According to vdW-DF-cx, I substituting for S (site 6 of 6) in Mo3ReS6Te2 (P1) (1 in 12) (remark: doubtful: it includes the strain energy of another functional's geometry) has a substitution energy E_sub of 1.40 eV.